Pt5CuZn4 in P4/mmm, #123 by r2SCAN -> reflectance at 450 nm 55 %, reflectance at 550 nm 57 %, reflectance at 633 nm 59 %, reflectance at 650 nm 60 %
Ba2BiSb in Amm2 by r2SCAN+rVV10 -> L* 69, CIELAB a* -1, CIE b* -3, colour coordinate C* (CIELAB) 3